Compound & Symmetry & Case & Theory & Remark & Surface energy [J/m2] & experiment \\
\hline
La2HgPbSi2 & Imm2 & (010) surface, 9.1 Å film & rev-vdW-DF2 & doubtful: it includes the strain energy of another functional's geometry & 0.8 & - \\
tetragonal RuPb2 & P4_2/mnm & (100) facet, d_slab = 16.8 Å & PBEsol & - & 1.1 & - \\
cubic MnS2 & Pa-3 & (001) facet, d_slab = 10.9 Å & r2SCAN & doubtful: it includes the strain energy of another functional's geometry & 0.6 & - \\
Ti & P6/mmm & (0001) surface, 4.7 Å film & MACE-MPA-0 (machine-learned potential) & - & 2.3 & Ti (P63/mmc): mean surface energy 1.7 J/m² \\